CdNi12O6(OH)10F4 (C2/m); r2SCAN+U; G-modulus: 36 GPa; elastic modulus: 95 GPa
SeO2 (selenious anhydride) (I4/m); r2SCAN+rVV10; G-modulus: 8 GPa; elastic modulus: 19 GPa